Computed values

B3LYP-D4/C-PCM with no outer waters run on aqueous [HfCl3(OH)(H2O)2], octahedral, singlet finished: length of the shortest Hf–Cl bond = 2.444 Å, longest Hf–Cl bond length = 2.474 Å, Hf–OH distance = 1.915 Å, shortest hafnium–water bond length = 2.274 Å, length of the longest hafnium–water bond = 2.299 Å